First-principles data

crystal & space group & case & functional & remark & result \\
\hline
MgLa2Y & P4mm & - & DFT-r2SCAN & without LO-TO splitting & maximum zone-center phonon frequency (no LO-TO splitting) 206 1/cm \\
Cs2MoF5 & P4/mmm & -0.75% biaxial strain in the (001) plane & r²SCAN+D3(BJ)-ATM & not the ground state & mean atomic volume 22.3 Å³/atom \\
AgCu & Fd-3m, cubic & at the lattice parameters of PdAg & WC & doubtful & mean density of states in a window of roughly ±0.2 eV centred on E$_F$ 0.333 states/eV per atom \\
Ga$_2$ScSr & Amm2, orthorhombic & - & DFT-PBEsol & - & bulk modulus B$_0$ 41 GPa \\